Calculated properties

When Ag4Se3 (R-3m) is calculated with PBEsol, the calculated band gap is 0.00 eV.
We ran GLLB-SC on a sheet of Bi$_{2}$S$_{3}$ (bismuth sulfide) and found that its calculated band gap is 2.22 eV.
When Tl2RbBiI6 (Fm-3m) (on the lattice of Cs2RbBiI6) is calculated with r2SCAN, the calculated band gap is 2.92 eV.
When Na$_{3}$NbO$_{8}$ (I$\bar{4}$2m) ((001) biaxial strain, ε = +1%) is calculated with HSE06@PBE, the calculated band gap is 5.10 eV.
We ran PBE on orthorhombic sodium hydroxide and found that its calculated band gap is 2.87 eV.
We ran HSE06@PBE on Zn$_{2}$ZrSiO$_{6}$ (R3) and found that its calculated band gap is 5.42 eV.
When GeSi$_{3}$O$_{8}$ (Cmmm) is calculated with PBE0, the calculated band gap is 6.75 eV.
We ran r2SCAN on tetragonal LaOF (P4/nmm) and found that its calculated band gap is 5.32 eV.